r2SCAN+U run on BaKNpO₄ in #107 finished: Np–O nearest-neighbor distance = 2.00 Å, Ba–O nearest-neighbor distance = 2.60 Å, K–O nearest-neighbor distance = 2.65 Å
r²SCAN run on MoN₂OSr in #14 finished: Mo–N nearest-neighbor distance = 1.77 Å, Mo–O nearest-neighbor distance = 1.93 Å, Sr–O nearest-neighbor distance = 2.48 Å
r²SCAN run on Mo₄PtTa₅ in #123 finished: Ta–Mo nearest-neighbor distance = 2.73 Å, Ta–Pt nearest-neighbor distance = 2.82 Å
r²SCAN run on PdPt₅Rh₆ in #71 finished: Rh–Pd nearest-neighbor distance = 2.73 Å, Rh–Pt nearest-neighbor distance = 2.73 Å, shortest Rh–Rh bond length = 2.73 Å
r2SCAN+U run on cobalt(II) tantalate (CoTa₂O₆) in #150 finished: Ta–O nearest-neighbor distance = 1.90 Å, Co–O nearest-neighbor distance = 2.07 Å
r²SCAN run on Co₃Mg₂Sb in #166 finished: shortest Co–Co bond length = 2.52 Å, Co–Sb nearest-neighbor distance = 2.55 Å, shortest Mg–Mg bond length = 2.90 Å
r²SCAN run on Cu₃F₁₂LaLi₄ in #204 finished: Cu–F nearest-neighbor distance = 1.97 Å, Li–F nearest-neighbor distance = 1.98 Å, La–F nearest-neighbor distance = 2.57 Å
r²SCAN run on CCo₂Si₂Sr₂ in #12 finished: Co–C nearest-neighbor distance = 1.75 Å, Co–Si nearest-neighbor distance = 2.28 Å, Sr–C nearest-neighbor distance = 2.79 Å